Simulation summary

r2SCAN-D4//PBE0-D3(BJ) run on gas-phase reaction LaCp2Et → LaCp2 + Et (remark: not checked against measurements) finished: bond dissociation enthalpy at 298 K = 231.3 kJ/mol
r2SCAN+rVV10 run on Ru(0001) slab with an ordered (2×2) overlayer of O adatoms in threefold hcp positions (¼ monolayer), Cl atom (bonded to B, and to Ru of the surface) of intact adsorbed BCl3, θ = 0.99 nm⁻² (remark: at best metastable, as a reacted form is lower) finished: Cl–B bond length = 1.92 Å, adsorbate–surface Cl–Ru bond length = 2.52 Å, height h above the top non-H atom of the adsorbate-free slab = 1.3 Å
rev-vdW-DF2//r2SCAN+rVV10 run on (2×1) phase of H-covered Si(001), reaction GaCl3(g) + H* → GaCl2* + HCl(g) (exchange with a surface group; the two bonds swap partners) at a surface Ge atom next to Ge, 2.36 nm² surface cell (remark: not checked against measurements) finished: adsorption energy before reaction (negative if bound) = -0.65 eV, E_rxn (separated products vs. separated reactants) = -0.07 eV, energy of the adsorbed products relative to the separated reactants, before desorption = -0.38 eV, product desorption energy = 0.31 eV
transition-state theory on optB88-vdW//r2SCAN+rVV10 run on amorphous HfO2 with 6.7 OH/nm², dichlorobis(cyclopentadienyl)hafnium adsorbed on a full inhibitor layer of acetic acid (bound by AcOH + OH* → C2H3O2* + H2O; 6.7 per nm²), less one molecule per cell,, at a gas pressure of 10 Pa, in a 1.19 nm² simulation cell (remark: not checked against measurements; a better pose may have been missed; one patch of a glass that a learned potential made; with estimated vibrations) finished: common logarithm of the fraction of sites occupied by the intact molecule at equilibrium at 250 °C, disregarding reactions = -5.4
a collision-limit estimate on CCSD(T)//PBE0-D3(BJ) run on gas-phase reaction AsI2 → AsI + I (remark: not checked against measurements) finished: log10 of an upper bound on the high-pressure rate constant in s⁻¹ at 200 °C = -4.9, log10 of an upper bound on the high-pressure rate constant in s⁻¹ at 300 °C = -1.4, log10 of an upper bound on the high-pressure rate constant in s⁻¹ at 400 °C = 1.1
RPBE//r2SCAN+rVV10 run on α-cristobalite SiO2(101) featuring 4.9 non-geminal silanols per nm², after F-for-OH exchange of 0.6 per nm², reaction OH(surface) + HF(g) → F(surface) + H2O(g), 1.63 nm² surface cell (remark: not checked against measurements) finished: mean reaction energy between zero coverage and this coverage = -0.45 eV
r²SCAN run on wurtzite-type AlN with strontium substituted on 8.33% and tin on 8.33% of the cation sites, fully relaxed Al40Sr4Sn4N48 supercell, one special quasi-random structure (remark: the same calculation in HSE06 missed its lab check) finished: calculated band-gap energy (counting any defect levels) = 2.23 eV
r2SCAN-D4//ωB97X-D3(BJ) run on the gas-phase dissociation SiH2(NEt2) → SiH2 + NEt2 (remark: not checked against measurements) finished: ΔE_diss(0 K) = 3.04 eV
binary-encounter-Bethe (BEB) theory on Hartree-Fock orbitals with an ωB97M-V threshold run on gaseous TaCl2(OH), name: dichloro(hydroxo)tantalum (remark: not checked against measurements; Hartree-Fock's electronic state may differ from DFT's; a ground state's spin is unsure; spin-contaminated) finished: total EI cross section (8 eV) = 0.165 Å², total EI cross section (10 eV) = 0.705 Å², total EI cross section (12 eV) = 1.18 Å², total EI cross section (15 eV) = 2.47 Å², total EI cross section (20 eV) = 5.47 Å², total EI cross section (30 eV) = 9.27 Å²
HSE06 run on wurtzite GaN with 4.17% La on the cation sublattice, fully relaxed Ga46La2N48 supercell, one special quasi-random structure (remark: not checked against measurements) finished: lattice parameter a = 3.218 Å, cell parameter c = 5.222 Å
PBE0-D3(BJ)/SMD//B3LYP-D4 run on Si–N bond cleavage by HF together with H3O⁺ in the silicon nitride cluster model Si(NHSiH3)2F-NHSiH3 in aqueous solution, reactants plus 3 explicit H2O, preformed etchant complex conc. 1 M, associative mechanism (remark: this method missed its lab check) finished: ΔG of the reactant complex vs. separated reactants (25 °C) = 19.0 kJ/mol, free energy of the Si–F bond-forming transition state TS1 relative to the isolated reactants at 25 °C = 36.0 kJ/mol, Gibbs free energy of the first intermediate (adduct) relative to the separated reactants at 25 °C = -5.8 kJ/mol, relative Gibbs energy of the adduct INT2 (25 °C, separated reactants as zero) = -7.0 kJ/mol, Gibbs energy ΔG of transition state 2 (transfer of hydrogen) relative to the infinitely separated reactants at 25 °C = -6.8 kJ/mol, Gibbs energy ΔG at 25 °C of the third intermediate (an adduct) referenced to infinitely separated reactants = -16.8 kJ/mol
r²SCAN run on excess chlorine atom in a-Ti42Si8N50, in the deepest energy well of each simulation box, averaged over boxes (remark: a most stable site has a host atom moved to another place, and a lower one may have been missed; a learned potential made the glass) finished: distance from Cl to the nearest host atom = 2.35 Å, coordination number of Cl = 4.7
DD-r2SCAN run on diamond cubic elemental silicon, Vac_{Si}-Bi_{Si}, N↑ − N↓ equivalent to 2 μB at q = +1 and 1 μB at q = 0 (remark: the spin is unsure; may be a broken-symmetry spin state; such values missed their lab check) finished: vertical emission energy for radiative capture of an electron by the defect in charge state +1 = 0.94 eV, vertical photoionization energy for electron emission from charge state 0 = 1.07 eV, vertical optical emission energy, defect to valence band, charge 0 before capture = 0.08 eV, Franck-Condon photoionization energy for hole release from charge +1 = 0.21 eV
ωB97M-V//ωB97X-D3(BJ) run on SO2 + F channel of gas-phase SO2F dissociation (remark: not checked against measurements) finished: ΔE_diss(0 K) = 1.78 eV
r2SCAN-D4//ωB97X-D3(BJ) run on gas-phase dissociative ionization e⁻ + AlH3(NMe3) → AlH3⁺ + NMe3 + 2 e⁻ (remark: not checked against measurements) finished: 0 K thermochemical threshold energy = 11.57 eV
ωB97M-V/SMD//B3LYP-D4 run on TS3 (aqueous Ta–O cleavage by HF2⁻, TaO(OH)2-OTaO(OH)2 cluster model of Ta2O5), 3 further explicit waters, etchant at 1 mol/L, a path on which the metal first binds the new group; at this point: 2 H transfers finished: Wiberg bond order between the central Ta and the leaving O = 0.78, IAO-derived charge of the tantalum center = 2.05 e, charge of the departing O atom in the intrinsic atomic orbital basis = -0.85 e
HSE06 on r2SCAN geometries run on InGaZnO4 in the amorphous state, In atom (bonded to 4 O and 1 H; to 6 O without the defect; 2.01 Å from the defect) at an O vacancy holding two H (charge 0; as two H on metals; the missing O was bonded to 3 In and 1 Zn; nearest metals Zn at 1.9 Å, In at 2.2 Å, In at 2.2 Å, In at 2.3 Å and Zn at 3.0 Å) (remark: such values missed their lab check, which had only other elements; a learned potential made the glass) finished: indium-115 quadrupolar coupling C_Q = 252 MHz
r2SCAN + Landauer transport run on Σ17 (530)[001] symmetric tilt grain boundary in bcc Nb (remark: this method missed its lab check) finished: ASR (area-specific resistance) = 0.552 fΩ m², mean electron reflection probability = 51.1 %, Landauer G/A = 0.9253 ×10¹⁵ S/m²
ωB97M-V/C-PCM//B3LYP-D4 run on the aqueous cleavage of the Si-Si bond of Si(OH)3-SiH3 (a cluster model of silicon) by F⁻, 4 further explicit waters, etchant at 1 mol/L, associative path (remark: this method missed its lab check) finished: ΔG of the reactant complex vs. separated reactants (25 °C) = 2.1 kJ/mol, free energy of the Si–F bond-forming transition state TS1 relative to the isolated reactants at 25 °C = 32.3 kJ/mol, Gibbs free energy of the first intermediate (adduct) relative to the separated reactants at 25 °C = 16.2 kJ/mol, G(TS2) − G(separated reactants) for the Si–Si bond-breaking step at 25 °C = 34.3 kJ/mol, Gibbs energy of the 2nd intermediate with respect to the infinitely separated reactants at 25 °C (bond ruptured, new group attached to the centre) = 6.1 kJ/mol, ΔG(TS3, H transfer) vs. separated reactants at 25 °C = 8.1 kJ/mol
rev-vdW-DF2 run on reaction SiF2I* → SiF2* + I* on Ru/Si-terminated CsCl-type RuSi(110) (remark: this method missed its lab check) finished: transition-state energy relative to the adsorbed reactant = 0.23 eV
PBEsol run on Pt (platinum) (Fm-3m, No. 225), unsupported Ø 0.63 nm nanowire with [100] axial orientation, made, 8 atoms/cell (remark: another spin state competes) finished: electronic density of states at the Fermi energy, N(E_F) = 2.35 states/(eV atom)
ωB97M-V/SMD//B3LYP-D4 run on third transition state in the aqueous cleavage of the Ge-O bond of Ge(OH)2F-OSiH3 (a cluster model of SiGe's oxide) by HCl, 3 further explicit waters, etchant at 1 mol/L, its parts already together, associative path; at this point: Ge-O breaks finished: Wiberg bond order between the central Ge and the leaving O = 0.16, IAO-derived charge of the germanium center = 1.64 e, charge of the departing O atom in the intrinsic atomic orbital basis = -0.88 e
r2SCAN+rVV10 run on amorphous Si3N4 with surface densities of 4.3 NH2 and 4.3 NH per nm², reaction [C4H10O3Si]H* + Hf(NMe2)4 → [C4H10O3Si]Hf(NMe2)3* + HNMe2 (Hf(NMe2)4 = tetrakis(dimethylamido)hafnium) at a full inhibitor layer of butyltrihydroxysilane (bound by Si(nBu)(OH)3 + NH2* → SiC4H11O3* + NH3; 3.4 per nm²), less one molecule per cell,, 1.16 nm² supercell (remark: an unconfirmed saddle; one patch of a glass that a learned potential made; the reference layer relaxed to a lower form; the slab has a lower form) finished: transition-state Bader charge of the reacting O atom = -1.52 e, transition-state Bader charge of the reacting H atom = 0.59 e, transition-state Bader charge of the reacting Hf atom = 2.44 e, transition-state Bader charge of the reacting N atom = -1.27 e
LC-ωPBE-D3(BJ)/SMD//B3LYP-D4 run on aqueous-phase Si–N bond rupture by the HF2⁻ ion at a corner Si(NH2)-NH linkage (silicon nitride modelled as a Si4(NH)6 cage with H on its other corners), 3 additional explicit water molecules, 1 M etchant, associative pathway, not the lowest path found (remark: this method missed its lab check; ωB97M-V's Si-N barriers are far below those from measured etch rates) finished: largest free energy barrier at 25 °C measured from the reactants or any preceding minimum = 42.0 kJ/mol